DFT results

- Si(100)-(2×1):H with one H per dimer atom, reaction BuSH → SBu* + H* (by S-H scission, opening one of the surface's Si-Si bonds; BuSH = butanethiol), 1.18 nm² supercell, gas pressure 10 Pa: transition-state theory on r²SCAN+rVV10 (remark: this method missed its lab check on sticking probabilities) log10 of the net turnover frequency in s⁻¹ at 150 °C, neglecting competing reactions -13.2, log10 of the net turnover frequency in s⁻¹ at 250 °C, neglecting competing reactions -10.7, log10 of the net turnover frequency in s⁻¹ at 350 °C, neglecting competing reactions -9.0, log10 of the net turnover frequency in s⁻¹ at 450 °C, neglecting competing reactions -8.1
- bare Cu(111), reaction HfCl4 → HfCl3* + Cl* at a full inhibitor layer of 2,2,6,6-tetramethyl-3,5-heptanedione (enol) (bound by Hthd → C11H19O2* + ½ H2; 1.3 per nm²), less one molecule per cell,, 1.48 nm² cell, gas at 10 Pa: transition-state theory on optB88-vdW//r²SCAN+rVV10 (remark: not checked against measurements; the product can fall back, so it assumes a further step that takes 1 s; with estimated vibrations) log10 of the net turnover frequency in s⁻¹ at 150 °C, neglecting competing reactions -0.5, log10 of the net turnover frequency in s⁻¹ at 250 °C, neglecting competing reactions -2.2, log10 of the net turnover frequency in s⁻¹ at 350 °C, neglecting competing reactions -3.7